First-principles data

| Crystal | Space group | Case | Method | Remark | Result |
|---|---|---|---|---|---|
| WMoSeS₂Te | - | sheet, uniaxial ε = +0.8% along the shortest lattice translation | DFT (PBEsol) | - | energy relative to the unstrained structure 0.667 meV atom⁻¹; uniaxial stress (tension positive) 0.948 N/m |
| tungsten molybdenum silicide W₂MoSi₆ | C222, no. 21 | [001] axis strained by -1.5%, remaining dimensions unchanged | r2SCAN+rVV10 | - | energy relative to the unstrained structure 4.491 meV atom⁻¹; uniaxial normal stress (compression negative) -7.386 GPa |
| In₅Ga₂PAs₆ | R3m, no. 160 | ε_biax = -1.5% in the (0001) plane | GFN1-xTB (tight binding) | - | energy relative to the unstrained structure 3.400 meV atom⁻¹; direction-averaged in-plane stress σip (positive for tension) -1.407 GPa |
| InGaAlAs3 | P3m1 | +3.6% shear strain between [0001] and [11-20] | DFT (PBEsol) | - | energy relative to the unstrained structure 3.064 meV atom⁻¹; τ 1.111 GPa |
| lithium hafnium molybdenum oxide Li₂HfMoO₆ | C2, no. 5 | biaxially strained by -2.4% in the (010) plane, cell otherwise fixed | DFT (PBE) | - | energy relative to the unstrained structure 7.060 meV atom⁻¹; direction-averaged in-plane stress σip (positive for tension) -3.567 GPa |
| rocksalt AgCl | - | ε_biax = -3% in the (111) plane | MACE-MPA-0 (machine-learned potential) | - | energy relative to the unstrained structure 3.742 meV atom⁻¹; direction-averaged in-plane stress σip (positive for tension) -0.888 GPa |
| platinum nickel silicide PtNi₃Si₄ | Cmc2₁, no. 36 | [010] axis strained by +1.6%, remaining dimensions unchanged | PET-OMAD-S (machine-learned potential) | - | energy relative to the unstrained structure 2.409 meV atom⁻¹; uniaxial normal stress (compression negative) 3.742 GPa |
| Sn₃Ge₅Se₇Te | Pm, no. 6 | +5.4% shear deformation between [100] and [010] | DFT-LDA | - | energy relative to the unstrained structure 9.834 meV atom⁻¹; τ 2.424 GPa |
| costibite CoSbS | - | ε_biax = -1% in the (100) plane | DFT (PBEsol) | - | energy relative to the unstrained structure 2.820 meV atom⁻¹; direction-averaged in-plane stress σip (positive for tension) -2.730 GPa |
| Al₄P₃As | Amm2, no. 38 | uniaxially strained by +1.2% along [010] | GFN1-xTB (tight binding) | - | energy relative to the unstrained structure 0.893 meV atom⁻¹; uniaxial normal stress (compression negative) 1.094 GPa |
| PbMnI4 | R-3m | +1% biaxial strain in the (0001) plane | PET-OMat-S+D3(BJ) (machine-learned potential) | - | energy relative to the unstrained structure 0.956 meV atom⁻¹; direction-averaged in-plane stress σip (positive for tension) 0.404 GPa |
| indium gallium aluminum antimonide InGa₄AlSb₆ | Cm, no. 8 | biaxially strained by +3% in the (001) plane, cell otherwise fixed | DFT (PBE) | - | energy relative to the unstrained structure 16.46 meV atom⁻¹; direction-averaged in-plane stress σip (positive for tension) 2.707 GPa |
| SnSiO₄ | C2, no. 5 | [010] axis strained by +1.5%, remaining dimensions unchanged | DFT (PBEsol) | - | energy relative to the unstrained structure 0.201 meV atom⁻¹; uniaxial normal stress (compression negative) 0.566 GPa |
| Ag₂Mg₂CO | R3m, no. 160 | biaxially strained by +1.6% in the (0001) plane, cell otherwise fixed | SevenNet-l3i5 (machine-learned potential) | - | energy relative to the unstrained structure 3.581 meV atom⁻¹; direction-averaged in-plane stress σip (positive for tension) 2.152 GPa |
| ZrS2 | - | sheet, -1.5% uniaxial strain along a shortest lattice vector | GFN1-xTB (tight binding) | - | energy relative to the unstrained structure 1.372 meV atom⁻¹; uniaxial stress (tension positive) -0.714 N/m |
| wurtzite InSb | - | ε_biax = +1% in the (112̄0) plane | PBE+D3(BJ) | - | energy relative to the unstrained structure 1.525 meV atom⁻¹; direction-averaged in-plane stress σip (positive for tension) 0.750 GPa |
| S | Pbam, no. 55 | uniaxially strained by +2% along [001] | PBE+D3(BJ) | doubtful | energy relative to the unstrained structure 5.467 meV atom⁻¹ |
| Bi₂Sb₂S₃Se₃ | R3m, no. 160 | [11̄00] axis strained by +1.5%, remaining dimensions unchanged | PBE+D3(BJ) | - | energy relative to the unstrained structure 1.546 meV atom⁻¹; uniaxial normal stress (compression negative) 1.308 GPa |
| Fe2CoPdNi4 | C2/m | +1.5% uniaxial strain along [010] | MACE-MPA-0 (machine-learned potential) | - | energy relative to the unstrained structure 1.294 meV atom⁻¹; uniaxial normal stress (compression negative) 2.337 GPa |
| Sr3ZrTi2O9 | P-3m1 | +1.5% biaxial strain in the (11-20) plane, other dimensions held | rigid-ion Morse (force field) | - | energy relative to the unstrained structure 6.974 meV atom⁻¹; direction-averaged in-plane stress σip (positive for tension) 5.596 GPa |
| Sr2TiRuO6 | P4/mbm | +1% biaxial strain in the (001) plane | SevenNet-l3i5 (machine-learned potential) | - | energy relative to the unstrained structure 2.045 meV atom⁻¹; direction-averaged in-plane stress σip (positive for tension) 2.645 GPa |
| wurtzite BAs | P6₃mc, no. 186 | ε_biax = -2% in the (0001) plane | GFN1-xTB (tight binding) | - | energy relative to the unstrained structure 14.30 meV atom⁻¹; direction-averaged in-plane stress σip (positive for tension) -9.180 GPa |
| GeBi₂Te₄ | - | sheet, uniaxially strained in-plane by -1%, normal to a shortest lattice vector | DFT (PBE) | - | energy relative to the unstrained structure 0.570 meV atom⁻¹; uniaxial stress (tension positive) -0.737 N/m |
| scandium indium nitride ScInN₂ | Pm, no. 6 | uniaxially strained by +3% along [100] | PET-OMat-S (machine-learned potential) | - | energy relative to the unstrained structure 8.656 meV atom⁻¹; uniaxial normal stress (compression negative) 7.347 GPa |